{"compound": "F at the Σ9 (114)[1-10] symmetric tilt grain boundary in fcc Rh", "system": "substituting on the most open Rh site, one solute atom per 1.23 nm²", "method": "r2SCAN", "remark": "this method missed its lab check", "segregation energy relative to a substitutional site in bulk Rh (negative = favorable segregation) [eV]": -0.72}